{"compound": "rutile-structured SnO₂(110) after surface fluorination to 9.3 F/nm²", "system": "reaction Sn(SCH3)4* → Sn vacancy + Sn(SCH3)4(g) at a top Sn atom (originally bonded to 5 O and 1 F), 1.29 nm² surface cell", "method": "r²SCAN+rVV10", "remark": "not checked against measurements; a state may be metastable; sensitive to the slab's thickness", "energy change on desorption of the etch product [eV]": 2.58}